According to r2SCAN, ordered Sn0.1Si0.4Ge0.5 (space group Cm) has an E_f of 0.04 eV atom⁻¹.
At the PBE level, Cs2SiF6 (space group Fm-3m) shows a theoretical electronic band gap of 6.90 eV.
According to PET-OMat-S (machine-learned potential), HfMoTiN3 (space group Imm2) has a lowest zone-center optical phonon frequency (negative if imaginary) of -113.0 cm⁻¹.
At the PBE level, PbGe2SiSe5 (space group Cm) shows a length of lattice vector a of 12.65 Å, a lattice constant b of 5.779 Å, a unit-cell parameter c of 9.029 Å, a volumetric mass density of 5.450 g/cm3, a mean nearest-neighbour (NN) spacing of 2.522 Å and an angle between the a and c axes of the conventional cell of 134.3 deg.